Calculated properties

crystal  symmetry  system  method  remark  surface energy [J/m²]
Cs2ThI6 (10-10) surface  P-3m1  7.2 Å thick film  r²SCAN  -  0.08
Au5Sn4  I4/m  (110) surface, 14.4 Å film  WC  doubtful: it includes the strain energy of another functional's geometry  0.58
Ta2Ru3 (110) surface  I4/mmm  6.7 Å thick film  rMS-RPBEl  doubtful: it includes the strain energy of another functional's geometry  2.55
CsPbTlCl6 (11-20) surface  P312  7.2 Å thick film  PET-OMAD-S (machine-learned potential)  -  0.08
BaSi (barium monosilicide)  Pnma  (010) facet, 8.1 Å thick film  r²SCAN  doubtful: it includes the strain energy of another functional's geometry  0.55
CsVO3 (cesium vanadium trioxide)  Pbcm  (010) facet, 6.1 Å thick film  PET-OMat-S+D3(BJ) (machine-learned potential)  -  0.24
TiSnS2Se2 (110) surface  Imm2  10.2 Å thick film  optB88-vdW  doubtful: it includes the strain energy of another functional's geometry  0.35
SrV3O8 (110) surface  C2/m  14.0 Å thick film  HSE06  doubtful: it includes the strain energy of another functional's geometry  0.96
RbAuC2 (110) surface  P4/mmm  12.6 Å thick film  r²SCAN  -  0.16
BaMgAg2In (100) surface  I-4m2  9.0 Å thick film  PET-MAD-S 1.6 (machine-learned potential)  -  0.73
Ti3Sn (110) surface  Cmcm  5.0 Å thick film  r2SCAN+D3(BJ)+SOC  doubtful: it includes the strain energy of another functional's geometry  1.96
Zr3In2Al (110) surface  P4/mmm  4.4 Å thick film  SevenNet-0 (machine-learned potential)  -  1.37
IrSb2 (010) surface  P2_1/c  6.6 Å thick film  HSE06  doubtful: it includes the strain energy of another functional's geometry  1.19
MnFe2Ni (110) surface  P4mm  3.4 Å thick film  PBEsol+SOC  -  2.80
Pd5Au4Ag2 (100) surface  P-1  4.8 Å thick film  PBEsol  -  1.75
SrCa2MgAu4 (10-10) surface  R-3m  5.7 Å thick film  PET-OMAD-S (machine-learned potential)  -  0.67
Sr3SSe2 (010) surface  Immm  6.1 Å thick film  rSCAN  doubtful: it includes the strain energy of another functional's geometry  0.40
Ti13Ni2  P-1  (110) surface, 8.3 Å film  PBEsol  -  2.21
FeCo2 (001) surface  C2/m  7.9 Å thick film  HISS  doubtful: it includes the strain energy of another functional's geometry  2.56
RbPtO6I (11-20) surface  P312  10.4 Å thick film  r²SCAN  -  1.00
Ta2WMo8 (100) surface  C2/m  15.5 Å thick film  r2SCAN+SOC  doubtful: it includes the strain energy of another functional's geometry  3.46
Ca6ZnGa (100) surface  I4/mmm  13.1 Å thick film  MACE-MPA-0 (machine-learned potential)  -  0.51
WIr5Al4  P4/mmm  (110) surface, 8.2 Å film  rev-vdW-DF2  doubtful: it includes the strain energy of another functional's geometry  2.54
Ti2N (dititanium nitride)  P-31m  (10-11) facet, 6.5 Å thick film  MACE-MPA-0 (machine-learned potential)  -  2.25
V3GaC (110) surface  Cmcm  8.5 Å thick film  HSE12  doubtful: it includes the strain energy of another functional's geometry  3.01
SrPdRuGe2 (100) surface  I-4m2  8.4 Å thick film  optB88-vdW  doubtful: it includes the strain energy of another functional's geometry  1.30
WTi3Mo2C6  C2/m  (100) surface, 4.6 Å film  PBEsol  -  3.39
BaMgPF (101) surface  P4/nmm  7.8 Å thick film  r2SCAN+D4+SOC  doubtful: it includes the strain energy of another functional's geometry  0.83
ordered ZrZnGa0.5Al0.5 (11-20) surface  P-6m2  6.4 Å thick film  PET-MAD-S 1.6 (machine-learned potential)  -  1.75
TaV2Si6 (001) surface  C222  12.8 Å thick film  r2SCAN+SOC  -  2.28
ScZrIn  I4mm  (100) surface, 8.2 Å film  PBEsol  -  1.63
PdAu2Zn2 (0001) surface  R-3m  9.5 Å thick film  MS0  doubtful: it includes the strain energy of another functional's geometry  1.00